Formula & Space group & Functional & Highest polar longitudinal frequency [cm-1] \\
\hline
rubidium copper tantalum sulfide (Rb$_2$CuTaS$_4$) & Fddd & r²SCAN and r²SCAN+rVV10 & 435 \\
Ni-diopside (CaNiSi$_2$O$_6$) & - & r²SCAN+U and HSE06 & 1128 \\
SnP$_2$O$_6$F$_2$ & P$\bar{3}$ & r²SCAN and r²SCAN+rVV10 & 1248 \\
Ba2NdAlO5 & P21 & r²SCAN & 797 \\
magnesium manganese telluride (Mg$_4$MnTe$_5$) & I$\bar{4}$ & r²SCAN+rVV10 and HSE06 & 286 \\
BaCu(SeO3)2 & C2/c & r²SCAN and HSE06 & 846 \\
melilite-type Ba$_2$CuGe$_2$O$_7$ & - & r²SCAN and HSE06 & 832 \\
Li$_4$(OH)$_3$Br & P2$_1$/m & r²SCAN & 3783 \\